Simulation summary

## GaAu₂MgBa (I4̄m2), neutral Mg-on-Au antisite (MgAu), periodic cell with 25 atoms
hybrid DFT (HSE06) results
mean density of states in a window of roughly ±0.4 eV centred on EF: 0.465 states/eV per atom

## GaRh₄La₂As₃ (C222), Ni dopant on a Rh site (NiRh) (site 2 of 3), substituted fraction x = 1/12
HISS results
mean density of states in a window of roughly ±0.4 eV centred on EF: 0.401 states/eV per atom